First-principles data

compound, system, method, remark, binding energy against the free atom (positive if bound) [eV]
"single Mo adatom on Si(111), with one CH3 on each top Si atom", unreacted with the surface, PBEsol, the same calculation in r2SCAN+rVV10 missed its lab check; an atom lies within the surface, 3.44